According to r²SCAN, Sr6Al7O16(2 1 1) (space group I-43d) has a surface energy σ of 1.14 J m-2.
At the r²SCAN+U level, Ni15RhSi8O32(1 1 -1) (space group P-1) (alternative slab cut) shows a surface energy σ of 2.03 J m-2.
At the r²SCAN level, the (110) surface of Tb2CuAl (space group P4/mmm) shows a surface energy σ of 1.14 J m-2.
According to r²SCAN, Sc2GeTe(10-17) (space group R-3m) has a surface energy σ of 0.80 J m-2.